Calculated properties

When the reaction Rh(C2H4)2(Cp)* → Rh(cyclo[CCHCHCHCH])(C2H4)2* + H* on Rh(211) precovered with 15.7 H per nm² (1.78 nm² cell) is calculated with rev-vdW-DF2 (remark: this method missed its lab check on clean surfaces' barriers), the activation barrier from the adsorbed reactant is 0.46 eV. We ran rev-vdW-DF2 on the reaction CO* → C* + O* on Ru(10-15) precovered with 8.9 CO per nm² (1.35 nm² cell) (remark: this method missed its lab check on clean surfaces' barriers; the layer rearranges into a higher form than its reference, and a lower one may exist; the search may have missed a lower arrangement of the layer) and found that its activation barrier from the adsorbed reactant is 1.13 eV, its reverse activation barrier from the separately adsorbed products is 0.93 eV and its energy of the transition state less that on the clean surface, both relative to the gas is 0.64 eV. We ran r2SCAN+rVV10//rev-vdW-DF2 on dissociation of H from adsorbed SiH₂OC(CH₃)(CHC(CH₃)(O)), leaving SiHOC(CH₃)(CHC(CH₃)(O))* with H* also adsorbed, at Mo(110) (remark: the same calculation in rev-vdW-DF2 missed its lab check) and found that its activation barrier from the adsorbed reactant is 0.01 eV.